## θ-Al2Cu [I4/mcm], (101) surface, 3.7 Å film
DFT-PBEsol results
density of states N(E) averaged over approximately E$_{F}$ ± 0.2 eV: 0.549 states/eV per atom

## Au$_{3}$Ag$_{2}$ (001) surface [Immm], film 7.2 angstroms in thickness
DFT-PBEsol results
density of states N(E) averaged over approximately E$_{F}$ ± 0.2 eV: 0.283 states/eV per atom

## WC-type NbN [P-6m2], (11-20) surface, 8.8 Å film
DFT-r2SCAN results
density of states N(E) averaged over approximately E$_{F}$ ± 0.2 eV: 0.541 states/eV per atom

## LuTaS$_{2}$Se$_{2}$ [Pm], two-dimensional (2D) nanosheet, number of layers: 1
PBE+D3(BJ) results
density of states N(E) averaged over approximately E$_{F}$ ± 0.2 eV: 0.129 states/eV per atom

## AgGaAsBr [Cc]
optB88-vdW results
remark: doubtful
density of states N(E) averaged over approximately E$_{F}$ ± 0.2 eV: 0.012 states/eV per atom

## YCoC$_{2}$ (010) surface [Amm2], film 6.8 angstroms in thickness
DFT-PBE results
remark: doubtful
density of states N(E) averaged over approximately E$_{F}$ ± 0.2 eV: 0.425 states/eV per atom

## AuCuSn$_{2}$, (010)-oriented film, ~11 Å thick ({0001} of the parent hexagonal lattice)
DFT-r2SCAN results
density of states N(E) averaged over approximately E$_{F}$ ± 0.2 eV: 0.494 states/eV per atom

## CrTiHfN$_{3}$ (010) surface [Imm2], film 4.3 angstroms in thickness
DFT-r2SCAN results
density of states N(E) averaged over approximately E$_{F}$ ± 0.2 eV: 0.270 states/eV per atom
spin polarization near the Fermi level: -49.02 %
maximum site-projected spin moment: 3.278 μB

## stage-1 LiC$_{6}$ (10$\bar{1}$0) surface, film 7.5 angstroms in thickness
rSCAN results
density of states N(E) averaged over approximately E$_{F}$ ± 0.2 eV: 0.268 states/eV per atom

## TiTe$_{2}$ (titanium ditelluride) [R3m], two-dimensional (2D) nanosheet, 4 layers thick
DFT (LDA) results
remark: doubtful
density of states N(E) averaged over approximately E$_{F}$ ± 0.2 eV: 0.552 states/eV per atom

## WMo [Cmme], (010) surface, 8.9 Å film
DFT-PBE results
density of states N(E) averaged over approximately E$_{F}$ ± 0.2 eV: 0.798 states/eV per atom

## hexagonal FeGe [P6/mmm]
DFT-r2SCAN results
density of states N(E) averaged over approximately E$_{F}$ ± 0.2 eV: 0.559 states/eV per atom
spin polarization near the Fermi level: -6.66 %
maximum site-projected spin moment: 2.174 μB
measured: ordered moment 1.67 μB (hexagonal, for Fe, 4.2 K)

## tetragonal tungsten disilicide
DFT-r2SCAN results
density of states N(E) averaged over approximately E$_{F}$ ± 0.2 eV: 0.071 states/eV per atom

## Au$_{2}$AgPd (11$\bar{2}$0) surface [P$\bar{6}$m2], film 5.8 angstroms in thickness
DFT-r2SCAN results
density of states N(E) averaged over approximately E$_{F}$ ± 0.2 eV: 0.403 states/eV per atom

## CaAgGaSb2 [P3m1]
DFT-PBEsol results
density of states N(E) averaged over approximately E$_{F}$ ± 0.2 eV: 0.285 states/eV per atom

## PdNiGaAs (100) surface [Pmn2$_{1}$], film 3.5 angstroms in thickness
DFT-r2SCAN results
density of states N(E) averaged over approximately E$_{F}$ ± 0.2 eV: 0.422 states/eV per atom

## Ti$_{2}$CTe$_{2}$ [I4/mmm], two-dimensional (2D) nanosheet, number of layers: 1
DFT (LDA) results
density of states N(E) averaged over approximately E$_{F}$ ± 0.2 eV: 0.864 states/eV per atom

## V2NbTa2C5 [Immm], (001) surface, 15.3 Å film
revPBE results
density of states N(E) averaged over approximately E$_{F}$ ± 0.2 eV: 0.529 states/eV per atom

## ordered W$_{0.5}$Mo$_{0.5}$Si$_{2}$ (001) surface [I4$_{1}$/amd], film 11.7 angstroms in thickness
DFT-r2SCAN results
density of states N(E) averaged over approximately E$_{F}$ ± 0.2 eV: 0.282 states/eV per atom

## TiVTe$_{4}$ [P2/m], two-dimensional (2D) nanosheet, 2 layers thick
rVV10 results
density of states N(E) averaged over approximately E$_{F}$ ± 0.2 eV: 0.564 states/eV per atom
spin polarization near the Fermi level: 50.29 %
maximum site-projected spin moment: 1.353 μB

## Ag (silver)
DFT-PBE results
density of states N(E) averaged over approximately E$_{F}$ ± 0.2 eV: 0.276 states/eV per atom
avg. Fermi velocity v$_{F}$: 13.88 10⁵ m/s

## LuSi2 [P6/mmm], (11-20) surface, 6.1 Å film
DFT-PBE results
density of states N(E) averaged over approximately E$_{F}$ ± 0.2 eV: 0.358 states/eV per atom

## SnBi, (100)-oriented film, about 9 Å thick, with germanium in place of the outermost tin
DFT-PBE results
remark: doubtful
density of states N(E) averaged over approximately E$_{F}$ ± 0.2 eV: 0.490 states/eV per atom

## W$_{3}$GeSi$_{5}$ [Fmm2]
DFT-PBE results
remark: doubtful
density of states N(E) averaged over approximately E$_{F}$ ± 0.2 eV: 0.108 states/eV per atom